When KF3 (space group P212121) is calculated with r2SCAN meta-GGA, the hole effective mass along b is 13 m_0, the effective hole mass parallel to a is 17 m_0 and the hole effective mass along the c axis is 26 m_0. When MgGeSiO5 (space group C2/c) is calculated with r2SCAN meta-GGA, the m<sub>h</sub>* (⊥ bc plane) is 1.4 m_0, the hole effective mass along the c axis is 5.0 m_0 and the hole effective mass along b is 21 m_0. We ran r2SCAN+rVV10 on CsRbCd<sub>2</sub>Sb<sub>2</sub> (space group P-3m1) and found that its in-plane (ab) hole effective mass is 0.22 m_0 and its hole effective mass along the c axis is 4.0 m_0. We ran r2SCAN+rVV10 on SnAs<sub>4</sub>Te<sub>7</sub> (space group P-3m1) and found that its in-plane (ab) hole effective mass is 0.23 m_0 and its hole effective mass along the c axis is 0.17 m_0. We ran r2SCAN+rVV10 on Cs<sub>3</sub>LaPu<sub>2</sub>S<sub>6</sub> (space group C2/m) and found that its hole mass 2° off the a-axis is 6.5 m_0 and its hole effective mass along b is 18 m_0. We ran r2SCAN meta-GGA on Gd<sub>4</sub>N<sub>2</sub>S<sub>3</sub> (space group C2/m) and found that its hole effective mass m<sub>h</sub>* at 10° from the (001) normal is 0.43 m_0, its hole effective mass along b is 1.5 m_0 and its hole mass 10° off the a-axis is 4.3 m_0. When TbBiI<sub>6</sub> (space group C2) is calculated with r2SCAN+rVV10, the hole effective mass at 7° from the a* axis is 1.1 m_0, the m* of holes at 7° from the c-axis is 1.8 m_0 and the hole effective mass along b is 2.4 m_0. When Rb3Rh2IrSe6 (space group C2/m) is calculated with r2SCAN meta-GGA, the hole effective mass along b is 0.86 m_0, the effective hole mass parallel to a is 0.87 m_0 and the out-of-plane hole effective mass (⊥ ab) is 2.0 m_0. We ran r2SCAN meta-GGA on Sr<sub>3</sub>Al<sub>2</sub>N<sub>4</sub> (space group C2/c) and found that its hole effective mass m<sub>h</sub>* at 4° from the (001) normal is 0.80 m_0, its hole effective mass along b is 2.1 m_0 and its hole mass 4° off the a-axis is 7.2 m_0. When Cs<sub>2</sub>Ca(CO<sub>3</sub>)<sub>2</sub> (space group R-3m) is calculated with r2SCAN meta-GGA, the in-plane (ab) hole effective mass is 2.4 m_0. We ran r2SCAN+rVV10 on Cs<sub>2</sub>ReOCl<sub>5</sub> (space group I4mm) and found that its in-plane (ab) hole effective mass is 2.0 m_0. When Cm<sub>2</sub>(CN<sub>2</sub>)<sub>3</sub> (space group C2/m) is calculated with r2SCAN meta-GGA, the out-of-plane hole effective mass (⊥ ab) is 1.1 m_0, the hole effective mass along b is 4.4 m_0 and the effective hole mass parallel to a is 13 m_0.